* ScPt2Si2 (scandium platinum silicide) (space group P4/nmm): PET-OMat-S (machine-learned potential) softest optical mode frequency at q = 0 (negative if unstable) 47.50 cm⁻¹
* SrMgZn2F8 (space group Cmmm): GGA-PBEsol (remark: doubtful) hole conductivity effective mass (directional harmonic mean) 5.334 m_e
* Co9B2Si4 (space group I-42m), neutral Co vacancy (4-fold site), 30-atom cell: HSE03 density of electronic states g(E) within roughly 0.4 eV on either side of the Fermi level 0.241 states/eV per atom, spin polarization P close to the Fermi level -10.45 %, net spin magnetization integrated over the cell 16.72 μ_B, maximum local spin moment 1.470 μ_B
* HfZr3NbN5 (hafnium zirconium niobium nitride) (space group I4mm), (110) facet, 6.8 Å thick layer: HSE WF 2.15 eV